First-principles data

Compound; Space group; Theory; Result
HfPd4Au3; P4/mmm; r2SCAN; states at the Fermi level 0.21 per eV per atom
orthorhombic La3Co2Zn3; Cmcm, #63; r2SCAN; "states at the Fermi level per eV per atom of its element (La 5d) 0.88; states at the Fermi level per eV per atom of its element (La 4f) 0.11; states at the Fermi level per eV per atom of its element (Co 3d) 0.57; states at the Fermi level per eV per atom of its element (Zn 3d) 0.012"
InGaAlSb3; Imm2; r²SCAN+rVV10; "shear modulus 28.9 GPa; Young's modulus 73.2 GPa; Poisson ratio 0.27; density 5.21 g/cm³; hydrostatic bulk modulus 52.7 GPa; universal anisotropy index 0.47"
cubic Sc2CuIn; Fm-3m, #225; r2SCAN; "wavelength (dip in reflectance) 410 nm; reflectance (dip in reflectance) 37 %"
tetragonal Ba2CaPd3Sb4; P-4m2, #115; r²SCAN+rVV10; volume 26.4 Å³ per atom
AgCr2PaO8; I-4m2; r2SCAN; bulk modulus 143 GPa
B2 ScRh; Pm-3m; r2SCAN; "elastic constant (C11) 252 GPa; elastic constant (C12) 101 GPa; elastic constant (C44) 58.7 GPa"
hexagonal EuAg2Zn3; P6/mmm, #191; r2SCAN; "electrons per atom (filled shells, Eu 5d) 2.2; band centre from the Fermi level (filled shells, Eu 5d) -2.52 eV; electrons per atom (filled shells, Eu 4f) 6.8; band centre from the Fermi level (filled shells, Eu 4f) -0.38 eV; electrons per atom (filled shells, Ag 4d) 9.8; band centre from the Fermi level (filled shells, Ag 4d) -5.33 eV"
β-manganese(IV) oxide; -; r²SCAN+U; "elastic constant (C11) 308 GPa; elastic constant (C12) 254 GPa; elastic constant (C13) 158 GPa; elastic constant (C33) 509 GPa; elastic constant (C44) 162 GPa; elastic constant (C66) 257 GPa"
orthorhombic VMoRuPt; Pmmm, #47; r2SCAN; volume 14.3 Å³ per atom
Rb3HgZn2F9; P-3m1; r2SCAN; formation energy -2.60 eV per atom
tetragonal Ti2CrNiIr2Al2; P-4m2, #115; r2SCAN; "sizes of spin moments (with spin-orbit coupling, Ti) 0.28 μB; sizes of spin moments (with spin-orbit coupling, Cr) 2.17 μB; sizes of spin moments (with spin-orbit coupling, Ni) 0.61 μB; net spin moment (with spin-orbit coupling) 0.94 μB per formula unit"
tetragonal Ti5Co4Pt; P4/mmm, #123; r2SCAN; "shear modulus 66.4 GPa; Young's modulus 176 GPa; Poisson ratio 0.32; density 8.05 g/cm³; hydrostatic bulk modulus 166 GPa; universal anisotropy index 0.55"
monoclinic Cs2Pb2PaS6; C2/m, #12; r²SCAN+rVV10; "unscreened plasma energy of free electrons 1.75 eV; least unscreened plasma energy over polarisations 0.24 eV; lowest plasmon 9.03 eV; sunlight absorbed by an opaque piece 79 %; daylight through a 10 nm film 82 %; width of hyperbolic range 0.49 eV"
LaScRuO6; P312; r2SCAN; "shear modulus 47.0 GPa; Young's modulus 126 GPa; Poisson ratio 0.34; density 5.12 g/cm³; hydrostatic bulk modulus 130 GPa; universal anisotropy index 0.76"
monoclinic Li2V(CO3)(PO4); P2_1, #4; r²SCAN+U shifted to the HSE06 gap; "refractive index at long wavelengths 1.66; electronic permittivity 2.76; refractive index at 589 nm 1.68; birefringence at long wavelengths 0.109; birefringence at 589 nm 0.120; Abbe number 41"
orthorhombic Y3NiZn; Fmmm, #69; r2SCAN; "interband ε2 (3 eV) 11; interband ε2 (5 eV) 5.9"
Hf2Ti3In3; Immm; r2SCAN; "nearest neighbours (Ti–Ti) 2.99 Å; nearest neighbours (Ti–In) 3.01 Å; nearest neighbours (Hf–Hf) 3.02 Å"
triclinic ZnVSF5; P-1, #2; r²SCAN+U; "field gradient Vzz (Zn) 4.07 ×10²¹ V/m²; field gradient's asymmetry (Zn) 0.16; quadrupole coupling size (Zn) 12.0 MHz; highest NQR line (Zn) 3.58 MHz; field gradient Vzz (S) 17.2 ×10²¹ V/m²; field gradient's asymmetry (S) 0.80"
monoclinic Sn4SbAsTe2; P2/m, #10; r²SCAN+rVV10; "mean Bader charge (Sn) 0.60 e; mean Bader charge (Sb) -0.45 e; mean Bader charge (As) -0.79 e; mean Bader charge (Te) -0.58 e"
triclinic C16H20Cl2CuN8O6; P-1, #2; r²SCAN+rVV10; volume 9.2 Å³ per atom
Y6Rh2In; Immm; r2SCAN; "mean Bader basin volume (Y) 21.3 Å³; mean Bader basin volume (Rh) 32.2 Å³; mean Bader basin volume (In) 44.3 Å³"
La8Sb3PTe4; R-3m; r²SCAN+rVV10; "interband ε2 (0.5 eV) 11; interband ε2 (0.75 eV) 4.7; interband ε2 (1 eV) 2.0; interband ε2 (1.25 eV) 1.1; interband ε2 (1.5 eV) 1.0; interband ε2 (2 eV) 4.5"
orthorhombic BaLaAgTe3; Cmcm, #63; r²SCAN+rVV10; "electrons per atom (filled shells, Ag 4d) 9.9; band centre from the valence band top (filled shells, Ag 4d) -4.04 eV; electrons per atom (filled shells, Ba 5p) 6.0; band centre from the valence band top (filled shells, Ba 5p) -13.29 eV; electrons per atom (filled shells, La 5d) 1.9; electrons per atom (filled shells, La 4f) 0.2"
orthorhombic SrSb2Te4; Cmcm, #63; r²SCAN+rVV10; "field gradient Vzz (Sr) 4.60 ×10²¹ V/m²; field gradient's asymmetry (Sr) 0.25; quadrupole coupling size (Sr) 33.9 MHz; highest NQR line (Sr) 5.62 MHz; field gradient Vzz (Sb) -4.26 ×10²¹ V/m²; field gradient's asymmetry (Sb) 0.08"
SbBO3; C2/c; r²SCAN+rVV10; "mean Bader charge (Sb) 2.03 e; mean Bader charge (B) 2.42 e; mean Bader charge (O) -1.48 e"
tetragonal Co2Ni9Pd; P4/mmm, #123; r²SCAN + spin-orbit coupling; "magnetic anisotropy constant -1.05 MJ/m³; magnetic anisotropy energy -0.078 meV per magnetic atom; spin magnetisation 0.95 T"
tetragonal Ba2ZrWO6; I4/mmm, #139; r²SCAN+U; "gap slope with pressure -18.0 meV/GPa; calculated gap slope with log volume 3.10 eV; calculated least direct gap slope with log volume 2.69 eV; log moment slope with log volume 0.43; hydrostatic bulk modulus 172 GPa"
orthorhombic TaCoNiRh; Pmmm, #47; r2SCAN; "permittivity at 633 nm (ε1) 20; permittivity at 633 nm (ε2) 51"
SrCe3Ti4O12; Pm; r²SCAN+U; "energy above hull 7 meV/atom; density 6.02 g/cm³"
triclinic C14H8N4S6; P-1, #2; r²SCAN+rVV10; "electron density of states mass 6.4 m_e; effective density of conduction states at 300 K 4e+20 per cm³; distance to the next conduction band 0.01 eV; hole mass 2.4 m_e; hole density of states mass 3.3 m_e; effective density of valence states at 300 K 1.5e+20 per cm³"
ThTc4Ge2; Cmmm; r2SCAN; "states at the Fermi level per eV per atom of its element (Th 6d) 0.22; states at the Fermi level per eV per atom of its element (Th 5f) 0.19; states at the Fermi level per eV per atom of its element (Tc 4d) 0.66; states at the Fermi level per eV per atom of its element (Ge 4s) 0.013; states at the Fermi level per eV per atom of its element (Ge 4p) 0.11"